DFT results

r2SCAN gives GaNb3O9 (C2/c, monoclinic) a theoretical density of 3.95 g/cm3, an energy relative to the most stable decomposition products of 155 meV/atom and a cohesive energy (E_coh) of 6.25 eV per atom.

r2SCAN+rVV10 predicts that CuAlSeS (Pmm2, orthorhombic) has a theoretical density of 4.25 g/cm3, an energy relative to the most stable decomposition products of 20 meV/atom and a cohesive energy (E_coh) of 4.25 eV per atom.

r2SCAN predicts that corundum-type diindium trioxide has a theoretical density of 7.23 g/cm3, an energy relative to the most stable decomposition products of 21 meV/atom and a cohesive energy (E_coh) of 4.49 eV per atom. Experimentally, In2O3 (R-3c) has a density of 7.3115 g/cm³ (α, corundum). Experimentally, In2O3 (Ia-3) has a cohesive energy of 4.46 eV per atom (heats of formation).

r2SCAN predicts that Li2TlBi (Fm-3m) has a theoretical density of 7.76 g/cm3, an energy relative to the most stable decomposition products of 11 meV/atom, a cohesive energy (E_coh) of 2.30 eV per atom and a density of states at the Fermi energy of 0.00 per eV per atom.

r2SCAN gives ordered CuGa0.5Al0.5S2 (I-4, tetragonal) a theoretical density of 3.96 g/cm3, an energy relative to the most stable decomposition products of 1 meV/atom and a cohesive energy (E_coh) of 4.09 eV per atom.

r2SCAN gives LaZnGa (P6_3/mmc, hexagonal) a theoretical density of 6.45 g/cm3, an energy relative to the most stable decomposition products of 24 meV/atom and a density of states at the Fermi energy of 0.39 per eV per atom.

r2SCAN+U predicts that copper(II) metavanadate (P-1, triclinic) has a theoretical density of 3.96 g/cm3 and an energy relative to the most stable decomposition products of -3 meV/atom.

r2SCAN+U gives BaMgCrF7 (P2_1/c, monoclinic) a theoretical density of 4.46 g/cm3 and an energy relative to the most stable decomposition products of 8 meV/atom.

r2SCAN gives VPt4 (Cmmm) a theoretical density of 18.56 g/cm3, an energy relative to the most stable decomposition products of 0 meV/atom, a cohesive energy (E_coh) of 5.92 eV per atom and a density of states at the Fermi energy of 0.93 per eV per atom.

r2SCAN predicts that Zr5Ir3H (P6_3/mcm, hexagonal) has a theoretical density of 11.05 g/cm3, a cohesive energy (E_coh) of 6.60 eV per atom and a density of states at the Fermi energy of 0.664 per eV per atom.

r2SCAN gives Sc7Ni2Te2 (Imm2, orthorhombic) a theoretical density of 4.82 g/cm3, an energy relative to the most stable decomposition products of 5 meV/atom, a cohesive energy (E_coh) of 4.51 eV per atom and a density of states at the Fermi energy of 0.74 per eV per atom.

r2SCAN predicts that V2C (Pbcn) has a theoretical density of 5.84 g/cm3, an energy relative to the most stable decomposition products of 9 meV/atom, a cohesive energy (E_coh) of 6.22 eV per atom and a density of states at the Fermi energy of 0.46 per eV per atom. As measured, V2C (phase not stated) has a density of 5.75 g/cm³ (specific gravity).

r2SCAN+rVV10 predicts that chalcopyrite-type zinc silicon diphosphide has a theoretical density of 3.44 g/cm3, an energy relative to the most stable decomposition products of -161 meV/atom and a cohesive energy (E_coh) of 3.79 eV per atom. Experimentally, it has a density of 3.39 g/cm³ (X-ray).

r2SCAN predicts that Lu3HgN (Pm-3m, cubic) has a theoretical density of 12.31 g/cm3, an energy relative to the most stable decomposition products of 16 meV/atom, a cohesive energy (E_coh) of 4.75 eV per atom and a density of states at the Fermi energy of 0.09 per eV per atom.

r2SCAN gives Zr5Te4 (I4/m, tetragonal) a theoretical density of 7.01 g/cm3, an energy relative to the most stable decomposition products of -21 meV/atom, a cohesive energy (E_coh) of 5.13 eV per atom and a density of states at the Fermi energy of 0.62 per eV per atom.

r2SCAN predicts that ScTiP (P4/nmm, tetragonal) (spin-restricted) has a theoretical density of 4.12 g/cm3, a cohesive energy (E_coh) of 5.27 eV per atom and a density of states at the Fermi energy of 0.988 per eV per atom.

r2SCAN gives Ti4GeN3 (P63/mmc) a theoretical density of 5.73 g/cm3, an energy relative to the most stable decomposition products of 10 meV/atom, a cohesive energy (E_coh) of 6.24 eV per atom and a density of states at the Fermi energy of 0.45 per eV per atom.

r2SCAN+U predicts that MgCoO2 (P4/mmm) has a theoretical density of 5.05 g/cm3 and an energy relative to the most stable decomposition products of -3 meV/atom.

r2SCAN+U gives CuV4O11 (Cm, monoclinic) a theoretical density of 4.01 g/cm3 and an energy relative to the most stable decomposition products of 33 meV/atom.

r2SCAN predicts that ordered ZnSe0.5S0.5 (R3m, rhombohedral) has a theoretical density of 4.75 g/cm3, an energy relative to the most stable decomposition products of 13 meV/atom and a cohesive energy (E_coh) of 3.01 eV per atom.

r2SCAN predicts that wurtzite-stannite Cu2HgSiS4 has a theoretical density of 5.23 g/cm3, an energy relative to the most stable decomposition products of -2 meV/atom and a cohesive energy (E_coh) of 3.59 eV per atom. Experimentally, it has a density of 5.218 g/cm³ (wurtz-stannite, 300 K, X-ray).

r2SCAN gives KMo3S3 (P6_3/m, hexagonal) a theoretical density of 4.68 g/cm3, an energy relative to the most stable decomposition products of -85 meV/atom and a cohesive energy (E_coh) of 4.75 eV per atom.

vdW-DF3-opt2 predicts that palladium(II) sulfite (P2_1/m, monoclinic) has a theoretical density of 4.30 g/cm3 and an energy relative to the most stable decomposition products of 42 meV/atom.

r2SCAN+rVV10 gives NaNbS6 (Cc, monoclinic) a theoretical density of 3.07 g/cm3, an energy relative to the most stable decomposition products of -23 meV/atom and a cohesive energy (E_coh) of 4.08 eV per atom.